crystal	space group	case	method	result
titanium tungsten carbide (TiWC)	P3m1, #156	at 2.5 GPa	DFT-PBEsol	relative volume change -0.948 %
ScVTe4	P-6m2	-	PBE+D3(BJ)	total magnetic moment per atom 0.2 μ_B/atom
EuTl<sub>3</sub>Sb<sub>2</sub>As	P6<sub>3</sub>/mmc, #194	-	PBE+U	maximum site-projected spin moment 6.760 μ_B
Li<sub>3</sub>PS<sub>2</sub>Se<sub>2</sub>	Fmm2, #42	-3% [001] uniaxial strain	DFT-PBEsol	electron effective mass m* 0.62 m0
zinc indium aluminum oxide (Zn<sub>3</sub>InAlO<sub>6</sub>)	R3m, #160	-	DFT-PBEsol	unit-cell edge length a 3.299 Å; lattice constant c 41.71 Å; density 5.500 g/cc; avg. NN distance r<sub>NN</sub> 1.976 Å; minimum first-shell distance around In 1.922 Å; distance from indium to the furthest atom in its first coordination sphere 1.922 Å
WHfSe2Te2	P-6m2	on the lattice of WMoSe2Te2	DFT (LDA)	DOS near E<sub>F</sub> (about ±0.2 eV) 0.678 states/eV per atom
NiFe7	Cmmm	on the lattice of NiCu7	LAK	DOS near E<sub>F</sub> (about ±0.2 eV) 0.672 states/eV per atom; spin polarization near the Fermi level -66.31 %; maximum site-projected spin moment 2.915 μ_B
cadmium mercury telluride (Cd<sub>4</sub>HgTe<sub>5</sub>)	R3m, #160	biaxially strained by -0.8% in the (0001) plane	PET-OMat-S (machine-learned potential)	strain-induced change in total energy 0.890 meV atom⁻¹; direction-averaged in-plane stress σ<sub>ip</sub> (positive for tension) -0.508 GPa